BF3(ads) on Ir(111)
functional: r2SCAN+rVV10//rev-vdW-DF2
remark: the same calculation in rev-vdW-DF2 missed its lab check on binding energies
ΔG_ads (harmonic approximation, 200 °C, 10 Pa): 0.71 eV
ΔG_ads (harmonic approximation, 300 °C, 10 Pa): 0.91 eV
ΔG_ads (harmonic approximation, 400 °C, 10 Pa): 1.11 eV

Al(C2H5)2Cp adsorbed on Al/Ir-terminated IrAl(110)
functional: optB88-vdW//rev-vdW-DF2
remark: the same calculation in rev-vdW-DF2 missed its lab check on binding energies
ΔG_ads (harmonic approximation, 200 °C, 10 Pa): -1.30 eV
ΔG_ads (harmonic approximation, 300 °C, 10 Pa): -0.95 eV
ΔG_ads (harmonic approximation, 400 °C, 10 Pa): -0.60 eV

AlH2(acac) adsorbed on Al-terminated RuAl(100), acac: acetylacetonate
functional: optB88-vdW//rev-vdW-DF2
remark: the same calculation in rev-vdW-DF2 missed its lab check on binding energies
ΔG_ads (harmonic approximation, 200 °C, 10 Pa): -1.41 eV
ΔG_ads (harmonic approximation, 300 °C, 10 Pa): -1.07 eV
ΔG_ads (harmonic approximation, 400 °C, 10 Pa): -0.74 eV

CH3C(O)CHCCH2 adspecies on the Si-terminated (011) surface of IrSi (cell axes b < a < c)
functional: r2SCAN+rVV10//rev-vdW-DF2
remark: the same calculation in rev-vdW-DF2 missed its lab check on binding energies
ΔG_ads (harmonic approximation, 200 °C, 10 Pa): -1.72 eV
ΔG_ads (harmonic approximation, 300 °C, 10 Pa): -1.40 eV
ΔG_ads (harmonic approximation, 400 °C, 10 Pa): -1.08 eV

Al(N(CH3)2)2I adsorbed on Al-terminated γ-TiAl(110)
functional: rev-vdW-DF2
remark: this method missed its lab check on binding energies
ΔG_ads (harmonic approximation, 200 °C, 10 Pa): -1.29 eV
ΔG_ads (harmonic approximation, 300 °C, 10 Pa): -0.97 eV
ΔG_ads (harmonic approximation, 400 °C, 10 Pa): -0.64 eV

CH3F adsorbed on the Si-terminated (10-11) surface of hexagonal MoSi2
functional: rev-vdW-DF2
remark: this method missed its lab check on binding energies
ΔG_ads (harmonic approximation, 200 °C, 10 Pa): 0.74 eV
ΔG_ads (harmonic approximation, 300 °C, 10 Pa): 0.93 eV
ΔG_ads (harmonic approximation, 400 °C, 10 Pa): 1.11 eV

H2(ads) on Rh(211)
functional: optB88-vdW//rev-vdW-DF2
remark: the same calculation in rev-vdW-DF2 missed its lab check on binding energies
ΔG_ads (harmonic approximation, 200 °C, 10 Pa): 0.40 eV
ΔG_ads (harmonic approximation, 300 °C, 10 Pa): 0.58 eV
ΔG_ads (harmonic approximation, 400 °C, 10 Pa): 0.77 eV

SiBrI3/TaSi2(10-12) (Si-terminated)
functional: rev-vdW-DF2
remark: this method missed its lab check on binding energies; some starts fell apart, so it may be short-lived
ΔG_ads (harmonic approximation, 200 °C, 10 Pa): 0.59 eV
ΔG_ads (harmonic approximation, 300 °C, 10 Pa): 0.86 eV
ΔG_ads (harmonic approximation, 400 °C, 10 Pa): 1.13 eV

CH3NC(CH3)NCH2 adspecies on the Al termination of CuAl2(001) (theta phase)
functional: rev-vdW-DF2
remark: this method missed its lab check on binding energies
ΔG_ads (harmonic approximation, 200 °C, 10 Pa): -1.97 eV
ΔG_ads (harmonic approximation, 300 °C, 10 Pa): -1.67 eV
ΔG_ads (harmonic approximation, 400 °C, 10 Pa): -1.37 eV

SiH3N(C(CH3)(NCH(CH3)2))(CH(CH3)2) adsorbed on the Co(0001) surface
functional: r2SCAN+rVV10//rev-vdW-DF2
remark: the same calculation in rev-vdW-DF2 missed its lab check on binding energies; some starts fell apart, so it may be short-lived
ΔG_ads (harmonic approximation, 200 °C, 10 Pa): 0.63 eV
ΔG_ads (harmonic approximation, 300 °C, 10 Pa): 0.91 eV
ΔG_ads (harmonic approximation, 400 °C, 10 Pa): 1.18 eV

EtCpH adsorbed on Ni-terminated δ-Ni2Si(100) (axes b < a < c), EtCpH: 1-ethylcyclopentadiene
functional: rev-vdW-DF2
remark: this method missed its lab check on binding energies
ΔG_ads (harmonic approximation, 200 °C, 10 Pa): -0.79 eV
ΔG_ads (harmonic approximation, 300 °C, 10 Pa): -0.49 eV
ΔG_ads (harmonic approximation, 400 °C, 10 Pa): -0.20 eV

Ni(dmap)2 adsorbed on Ni(111), dmap: 1-dimethylamino-2-propoxide
functional: r2SCAN+rVV10//rev-vdW-DF2
remark: the same calculation in rev-vdW-DF2 missed its lab check on binding energies
ΔG_ads (harmonic approximation, 200 °C, 10 Pa): -1.61 eV
ΔG_ads (harmonic approximation, 300 °C, 10 Pa): -1.32 eV
ΔG_ads (harmonic approximation, 400 °C, 10 Pa): -1.03 eV

SiCl4 adsorbed on Si-terminated CoSi2(111)
functional: r2SCAN+rVV10//rev-vdW-DF2
remark: the same calculation in rev-vdW-DF2 missed its lab check on binding energies
ΔG_ads (harmonic approximation, 200 °C, 10 Pa): 0.76 eV
ΔG_ads (harmonic approximation, 300 °C, 10 Pa): 0.99 eV
ΔG_ads (harmonic approximation, 400 °C, 10 Pa): 1.21 eV

cyclic CH2CH2CH2CHCH adsorbed on Al-terminated Al3Ti(110)
functional: rev-vdW-DF2
remark: this method missed its lab check on binding energies
ΔG_ads (harmonic approximation, 200 °C, 10 Pa): 0.66 eV
ΔG_ads (harmonic approximation, 300 °C, 10 Pa): 0.89 eV
ΔG_ads (harmonic approximation, 400 °C, 10 Pa): 1.13 eV

AlH(CH3)F on the mixed aluminum/rhodium-terminated RhAl (110) surface
functional: rev-vdW-DF2
remark: this method missed its lab check on binding energies
ΔG_ads (harmonic approximation, 200 °C, 10 Pa): -1.38 eV
ΔG_ads (harmonic approximation, 300 °C, 10 Pa): -1.11 eV
ΔG_ads (harmonic approximation, 400 °C, 10 Pa): -0.85 eV

MoF5/Mo5Si3(110) (Si-terminated)
functional: r2SCAN+rVV10//rev-vdW-DF2
remark: the same calculation in rev-vdW-DF2 missed its lab check on binding energies; some starts fell apart, so it may be short-lived
ΔG_ads (harmonic approximation, 200 °C, 10 Pa): -1.35 eV
ΔG_ads (harmonic approximation, 300 °C, 10 Pa): -1.04 eV
ΔG_ads (harmonic approximation, 400 °C, 10 Pa): -0.74 eV

CO on the Si/Ti-terminated C54 TiSi2(131) surface (a < b < c setting)
functional: rev-vdW-DF2
remark: this method missed its lab check on binding energies
ΔG_ads (harmonic approximation, 200 °C, 10 Pa): -0.64 eV
ΔG_ads (harmonic approximation, 300 °C, 10 Pa): -0.39 eV
ΔG_ads (harmonic approximation, 400 °C, 10 Pa): -0.15 eV

CH3CCC(CH3)O(ads) on Mo(110)
functional: RPBE//rev-vdW-DF2
remark: the same calculation in rev-vdW-DF2 missed its lab check on binding energies
ΔG_ads (harmonic approximation, 200 °C, 10 Pa): -1.76 eV
ΔG_ads (harmonic approximation, 300 °C, 10 Pa): -1.44 eV
ΔG_ads (harmonic approximation, 400 °C, 10 Pa): -1.11 eV

CH3I(ads) on W(110)
functional: r2SCAN+rVV10//rev-vdW-DF2
remark: the same calculation in rev-vdW-DF2 missed its lab check on binding energies
ΔG_ads (harmonic approximation, 200 °C, 10 Pa): -0.30 eV
ΔG_ads (harmonic approximation, 300 °C, 10 Pa): -0.07 eV
ΔG_ads (harmonic approximation, 400 °C, 10 Pa): 0.15 eV

CH3C(O)CHCCH2 on the mixed aluminum/scandium-terminated Al3Sc (111) surface
functional: optB88-vdW//rev-vdW-DF2
remark: the same calculation in rev-vdW-DF2 missed its lab check on binding energies
ΔG_ads (harmonic approximation, 200 °C, 10 Pa): -1.81 eV
ΔG_ads (harmonic approximation, 300 °C, 10 Pa): -1.50 eV
ΔG_ads (harmonic approximation, 400 °C, 10 Pa): -1.19 eV

SiClI3* on Si-terminated HfSi(210) (cell axes b < c < a)
functional: optB88-vdW//rev-vdW-DF2
remark: the same calculation in rev-vdW-DF2 missed its lab check on binding energies; an adsorbate has partly split; a pose with a barely broken bond is lower; some starts fell apart, so it may be short-lived
ΔG_ads (harmonic approximation, 200 °C, 10 Pa): -1.82 eV
ΔG_ads (harmonic approximation, 300 °C, 10 Pa): -1.56 eV
ΔG_ads (harmonic approximation, 400 °C, 10 Pa): -1.30 eV

MoO2 on β-Mo2N(001) with both Mo and N atoms in the terminating layer
functional: r2SCAN+rVV10//rev-vdW-DF2
remark: the same calculation in rev-vdW-DF2 missed its lab check on binding energies
ΔG_ads (harmonic approximation, 200 °C, 10 Pa): -5.08 eV
ΔG_ads (harmonic approximation, 300 °C, 10 Pa): -4.79 eV
ΔG_ads (harmonic approximation, 400 °C, 10 Pa): -4.50 eV

AlHF2(ads) on Ru(0001)
functional: optB88-vdW//rev-vdW-DF2
remark: the same calculation in rev-vdW-DF2 missed its lab check on binding energies
ΔG_ads (harmonic approximation, 200 °C, 10 Pa): -1.10 eV
ΔG_ads (harmonic approximation, 300 °C, 10 Pa): -0.85 eV
ΔG_ads (harmonic approximation, 400 °C, 10 Pa): -0.60 eV

cyclic CH(SiI3)CHCHCHCH adsorbed on Si-terminated NbSi2(10-12)
functional: optB88-vdW//rev-vdW-DF2
remark: the same calculation in rev-vdW-DF2 missed its lab check on binding energies
ΔG_ads (harmonic approximation, 200 °C, 10 Pa): 0.08 eV
ΔG_ads (harmonic approximation, 300 °C, 10 Pa): 0.41 eV
ΔG_ads (harmonic approximation, 400 °C, 10 Pa): 0.74 eV

N2 on CsCl-structured RuSi(110), mixed Ru/Si termination
functional: optB88-vdW//rev-vdW-DF2
remark: the same calculation in rev-vdW-DF2 missed its lab check on binding energies
ΔG_ads (harmonic approximation, 200 °C, 10 Pa): 0.58 eV
ΔG_ads (harmonic approximation, 300 °C, 10 Pa): 0.80 eV
ΔG_ads (harmonic approximation, 400 °C, 10 Pa): 1.02 eV

AlH(CH3)2 on the mixed aluminum/nickel-terminated NiAl (110) surface
functional: rev-vdW-DF2
remark: this method missed its lab check on binding energies
ΔG_ads (harmonic approximation, 200 °C, 10 Pa): -0.50 eV
ΔG_ads (harmonic approximation, 300 °C, 10 Pa): -0.25 eV
ΔG_ads (harmonic approximation, 400 °C, 10 Pa): 0.01 eV

O2 adsorbed on Si-terminated ZrSi2(021) (axes c < a < b)
functional: rev-vdW-DF2
remark: this method missed its lab check on binding energies; some starts fell apart, so it may be short-lived
ΔG_ads (harmonic approximation, 200 °C, 10 Pa): -1.71 eV
ΔG_ads (harmonic approximation, 300 °C, 10 Pa): -1.46 eV
ΔG_ads (harmonic approximation, 400 °C, 10 Pa): -1.22 eV

HCl/Al3Ta(110) (Al-terminated)
functional: rev-vdW-DF2
remark: this method missed its lab check on binding energies
ΔG_ads (harmonic approximation, 200 °C, 10 Pa): 0.67 eV
ΔG_ads (harmonic approximation, 300 °C, 10 Pa): 0.86 eV
ΔG_ads (harmonic approximation, 400 °C, 10 Pa): 1.04 eV

CH3CH2CH3 on the mixed aluminum/cobalt-terminated CoAl (110) surface
functional: r2SCAN+rVV10//rev-vdW-DF2
remark: the same calculation in rev-vdW-DF2 missed its lab check on binding energies; the slab's lower magnetic state isn't used
ΔG_ads (harmonic approximation, 200 °C, 10 Pa): 0.66 eV
ΔG_ads (harmonic approximation, 300 °C, 10 Pa): 0.87 eV
ΔG_ads (harmonic approximation, 400 °C, 10 Pa): 1.09 eV

Si2Cl6 adspecies on the Si-terminated (011) surface of PtSi (cell axes b < a < c)
functional: r2SCAN+rVV10//rev-vdW-DF2
remark: the same calculation in rev-vdW-DF2 missed its lab check on binding energies
ΔG_ads (harmonic approximation, 200 °C, 10 Pa): 0.73 eV
ΔG_ads (harmonic approximation, 300 °C, 10 Pa): 0.99 eV
ΔG_ads (harmonic approximation, 400 °C, 10 Pa): 1.24 eV

Ni(tmeda)Cl2 adsorbed on Ni/Si-terminated NiSi(010) (axes b < a < c), tmeda: tetramethylethylenediamine
functional: r2SCAN+rVV10//rev-vdW-DF2
remark: the same calculation in rev-vdW-DF2 missed its lab check on binding energies; may be bound too weakly, as this method favours another spin; some starts fell apart, so it may be short-lived
ΔG_ads (harmonic approximation, 200 °C, 10 Pa): -1.20 eV
ΔG_ads (harmonic approximation, 300 °C, 10 Pa): -0.92 eV
ΔG_ads (harmonic approximation, 400 °C, 10 Pa): -0.64 eV

SiI3CH2CHCH2/NiSi2(111) (Si-terminated)
functional: r2SCAN+rVV10//rev-vdW-DF2
remark: the same calculation in rev-vdW-DF2 missed its lab check on binding energies
ΔG_ads (harmonic approximation, 200 °C, 10 Pa): 0.15 eV
ΔG_ads (harmonic approximation, 300 °C, 10 Pa): 0.48 eV
ΔG_ads (harmonic approximation, 400 °C, 10 Pa): 0.80 eV